With HSE06 on r2SCAN geometries, we obtain for a Ga atom (bonded to 4 O at 1.85 to 1.92 Å) in amorphous multicomponent oxide with In, Ga and Zn cations in a mole ratio of 1:3:2 (pristine structure from quench run 8) (remark: such values missed their lab check; a learned potential made the glass) a quadrupole coupling C_Q of ⁷¹Ga of -17.2 MHz.
Calculations on a Ga atom (bonded to 4 O; 3.99 Å from the defect) at interstitial H (charge -1; as H on metal; nearest metals Zn at 1.7 Å, Ga at 1.9 Å, Ga at 2.8 Å, In at 2.8 Å and Zn at 2.9 Å) in amorphous multicomponent oxide with In, Ga and Zn cations in a mole ratio of 1:3:6 with LAK on r2SCAN geometries (remark: such values missed their lab check; a learned potential made the glass; usually not the lowest form at this charge) yield a quadrupole coupling C_Q of ⁷¹Ga of 9.5 MHz.
With harmonic transition-state theory on r2SCAN+rVV10//rev-vdW-DF2, we obtain for the reaction Ti(N(CH3)2)2Cl2* → Ti(N(CH3)2)2Cl* + Cl* on Si-terminated C54-TiSi2(111) precovered with 3.7 N(CH3)2 per nm² (surface cell area 1.36 nm²) (remark: the same calculation in rev-vdW-DF2 missed its lab check on clean surfaces' barriers; the saddle has no imaginary mode on a rigid slab; the surface itself rearranges; the layer rearranges into a higher form than its reference, and a lower one may exist; may be too fast, as any rise to the separated fragments isn't counted) a log10 of the forward rate constant in s⁻¹ (200 °C) of -9.5, a log10 of the forward rate constant in s⁻¹ (300 °C) of -6.0, a log10 of the forward rate constant in s⁻¹ (400 °C) of -3.6 and a log10 of the reaction probability per collision from the gas (300 °C, if the layer doesn't block it) of -19.3.
Calculations on an orthorhombic (Pca2_1) ZrO2(111) ferroelectric capacitor with Ru(0001) electrodes at zero bias (6 cation planes thick, hcp Ru strained to fit the film, abrupt single-domain model, polarization counted from cubic fluorite, with 1 O removed for each outermost cation at its top interface, polarized away from the top interface) with HSE06 band edges on the r2SCAN+rVV10 line-up (remark: this method missed its lab check) yield an electron barrier (interface that the polarization points away from) of 1.82 eV, an electron barrier (interface that the polarization points toward) of 2.22 eV, a hole barrier (interface that the polarization points away from) of 3.68 eV and a hole barrier (interface that the polarization points toward) of 3.28 eV.